First-principles data

When the cesium rubidium bromide Cs2RbBr3 (P-3m1) is calculated with r2SCAN+rVV10, the theoretical energy gap is 4.8 eV. Measurements on LaTaON2 (perovskite) find an optical gap of 2.0 eV (powder, 298 K, diffuse reflectance onset). We ran HSE06 on lanthanum tantalum oxynitride (LaTaON2) (Fmmm) and found that its theoretical energy gap is 1.6 eV. We ran r2SCAN+rVV10 on the silver magnesium indium selenide AgMgIn4Se8 (R3m) and found that its theoretical energy gap is 0.0 eV. We ran r²SCAN on Sc4NiZnGa2 intermetallic (R-3m) and found that its theoretical energy gap is 0.0 eV. We ran HSE06 on potassium pentaselenide (K2Se5) (P212121) and found that its theoretical energy gap is 1.6 eV. When Sr2MnMoN4 (Pmmn) is calculated with HSE06, the theoretical energy gap is 1.7 eV. When C15H12N2O6 (P-1) is calculated with r2SCAN+rVV10, the theoretical energy gap is 2.9 eV. When the potassium calcium hydride KCaH3 (Pnma) is calculated with r²SCAN, the theoretical energy gap is 3.8 eV. When the platinum phosphide Pt3P2 (C2/c) is calculated with HSE06, the theoretical energy gap is 0.0 eV. When K4W2O6S2·3H2O (C2/c) is calculated with HSE06, the theoretical energy gap is 5.1 eV. When the radium thorium sulfide Ra2ThS4 (Pbam) is calculated with r2SCAN+rVV10, the theoretical energy gap is 2.9 eV. When Sr3Sc2In9 intermetallic (Immm) is calculated with r²SCAN, the theoretical energy gap is 0.0 eV.